First-principles data

Crystal, Symmetry, Case, Method, Formation energy [eV per atom], experimental value
trigonal Li7RuRh, "P3m1, #156", -, r2SCAN meta-GGA, 0.18, -
monoclinic MgGa2Br8, "C2/m, #12", -, r2SCAN+rVV10, -1.13, -
hexagonal LiCdSb, "P6_3mc, #186", -, r2SCAN+rVV10, -0.41, -
Sc2CO, P63/mmc, -, r2SCAN meta-GGA, -2.03, -
rhombohedral RbPb2IO6, "R3, #146", -, r2SCAN+rVV10, -1.08, -
2H-tungsten disulfide, "P6_3/mmc, #194", -, r2SCAN+D4, -0.92, "formation enthalpy = -259.4 kJ/mol (hexagonal, 298 K)"
cubic HfTiNb2, "Fm-3m, #225", -, r2SCAN meta-GGA, 0.14, -
cubic LiCePd6, "Fm-3m, #225", -, r2SCAN meta-GGA, -0.56, -
trigonal Sn12As2P7, "P-3m1, #164", -, r2SCAN meta-GGA, -0.01, -
triclinic MoTeO6, "P1, #1", spin polarisation off, r2SCAN meta-GGA, -1.48, -
Rh4As3Te5, R3, -, r2SCAN meta-GGA, -0.50, -
trigonal GaAlN2, "P3m1, #156", -, r2SCAN meta-GGA, -1.13, -
orthorhombic Nb5W, "Cmmm, #65", -, r2SCAN meta-GGA, -0.01, -
Al2TaO4(PO4), P2221, -, r2SCAN+rVV10, -2.93, -
hexagonal Cs2NaGaF6, -, -, r2SCAN+rVV10, -3.13, -
NbReSi, P-62m, -, DFT (PBEsol), -0.55, -
ScTeI, Pmmn, -, r2SCAN+D4, -1.44, -
orthorhombic K3BaMgSn, "Cmcm, #63", -, r2SCAN meta-GGA, -0.30, -
tetragonal Cs2YbF4, "I4/mmm, #139", -, r2SCAN meta-GGA, -3.39, -
orthorhombic BiGaO3, "Pmc2_1, #26", -, r2SCAN meta-GGA, -1.66, -
tetragonal AuAlGeSe4, "I-4, #82", -, r2SCAN+rVV10, -0.46, -
tetragonal SrCu2As2, "I4/mmm, #139", -, r2SCAN meta-GGA, -0.60, -
trigonal AlTiTaO6, "P312, #149", -, r2SCAN meta-GGA, -3.20, -
tetragonal V2RuIr, "I4/mmm, #139", -, DFT (PBE), -0.33, -